DFT results

Within DFT (LDA), VMoN2 [P3m1] is found to have a volume per atom of 9.0 Å³ per atom.

GaAlInN3 [P3m1, trigonal] was studied in PET-MAD-S 1.6 (machine-learned potential) (remark: without LO-TO splitting), where its highest phonon wavenumber at q = 0 (without LO–TO splitting) equals 688 cm^-1.

Within GFN1-xTB (tight binding), WMoSe4 [P-3m1, trigonal] ((0001) plane strained biaxially by +0.5%) is found to have an energy relative to the unstrained structure of 0.539 meV/atom and a mean biaxial stress (tension positive) of 0.883 GPa.

monoclinic HfO2 [P21/c] (+2.4% uniaxial strain along [010], other dimensions held) was studied in DFT (PBE), where its harmonic mean of the directional hole effective masses equals 2.685 m0 and its σ (uniaxial, tension positive) equals 8.520 GPa.

Heusler MoCo2Si [Fm-3m, cubic] was studied in SevenNet-l3i5 (machine-learned potential) (remark: without LO-TO splitting), where its highest phonon wavenumber at q = 0 (without LO–TO splitting) equals 156 cm^-1.

CsKCl2 [Cmcm, orthorhombic] was studied in DFT (PBE), where its volume per atom equals 37.6 Å³ per atom.

Within DFT (r2SCAN), Mn2SSe [R-3m, rhombohedral] ((0001) plane strained biaxially by +4.5%) is found to have a magnetization M of 0.00 μ_B/atom.

WMo2S6 [Cm] was studied in PBE+D3(BJ), where its volume per atom equals 17.2 Å³ per atom.

Within DFT (LDA), ZrCuSi2 [P4/nmm, tetragonal] (-3% (001) biaxial strain, out-of-plane dimension fixed) is found to have a density of states N(E) averaged over approximately EF ± 0.2 eV of 0.362 states/eV per atom, an energy relative to the unstrained structure of 32.59 meV/atom and a mean biaxial stress (tension positive) of -12.77 GPa.

Within DFT (r2SCAN), Al2AsSb [P3m1] (-1% biaxial strain in the (0001) plane) is found to have a volume per atom of 25.7 Å³ per atom.

Ti2NbN3 [I4/mmm] (+2.4% biaxial strain in the (001) plane) was studied in PET-MAD-S 1.6 (machine-learned potential), where its volume per atom equals 10.4 Å³ per atom.

BaTi2HfO6 [R32, rhombohedral] (pressurized to 6 GPa) was studied in BLYP, where its magnetization M equals 0.13 μ_B/atom.